Q: What does RPBE give for the (0001) surface of μ-Nb6Fe7 in R-3m?
A: The adsorption energy of H by RPBE is -0.73 eV, the adsorption energy of S by RPBE is -2.95 eV and the adsorption energy of H less that of S by RPBE is 2.23 eV.

Task: estimate the HSE result for Mg3CdS4 in P-4m2.
Answer: calculated least direct gap 3.70 eV